Task: estimate the LAK on r2SCAN geometries result for SiGe (F-43m) with Be on 1.56% of the Si sites (3.7×10²⁰ cm⁻³) (ordered alloy, periodic array of neutral dopants, at the undoped r2SCAN lattice, no spin-orbit coupling) (remark: not checked against measurements).
Answer: number of free holes per dopant atom 2

Q: What does LAK on r2SCAN+rVV10 geometries give for hafnium-doped 2H-WSe2 (P63/mmc) at a doping level of 6.7×10²⁰ atoms/cm³ (4.17% W-site substitution) (bulk layered crystal, periodic array of neutral dopants, at the undoped r2SCAN+rVV10 lattice, no spin-orbit coupling) (remark: not checked against measurements; one dopant per cell can't show mixed charge states)?
A: The number of free holes per dopant atom is 2.

Task: estimate the r2SCAN on r2SCAN+rVV10 geometries result for γ-InSe (R3m) with Zn on 3.12% of the In sites (5.3×10²⁰ cm⁻³) (bulk layered crystal, periodic array of neutral dopants, site beside 3 Se and 1 In (in its layer's lower half, along z), at the undoped r2SCAN+rVV10 lattice, site symmetry 3m, no spin-orbit coupling) (remark: not checked against measurements; another form is close in energy, and other methods may prefer it).
Answer: number of free holes per dopant atom 1

Task: estimate the r²SCAN result for bulk Ge (Fd-3m) containing Zn_Ge defects at a site fraction of 0.781% (3.4×10²⁰ cm⁻³) (periodic array of neutral dopants, at the undoped r2SCAN lattice, no spin-orbit coupling, conduction band edge taken at L) (remark: not checked against measurements).
Answer: number of free holes per dopant atom 2

Task: estimate the HSE06 on r2SCAN geometries result for GaP (space group F-43m) doped with 7.7×10²⁰ cm⁻³ Si occupying 3.12% of the P sublattice (periodic array of neutral dopants, at the undoped r2SCAN lattice, no spin-orbit coupling) (remark: not checked against measurements).
Answer: number of free holes per dopant atom 1 and computed undoped band-gap energy Eg0 2.262 eV